First-principles data

PBEsol gives Ag2InAlS2TeSe in P1 (remark: doubtful: the result may have an error that comes from the set-up or the analysis) a mean distance from the Ag site to its first shell of neighbours of 2.571 Å.
PBEsol predicts that silver chromium hydride (Ag3CrH6) in C2/m has a mean distance from the Ag site to its first shell of neighbours of 2.044 Å.